Computed values

Calculations on uraninite (uranous oxide) with PBE0 yield a calculated lowest direct bandgap of 3.25 eV. As measured, it has a band gap of 2.0 eV (fluorite). With DFT-HSE06, we obtain for CsNbB2O6 (space group Pmn21) (on the r2SCAN structure) a calculated lowest direct bandgap of 5.08 eV.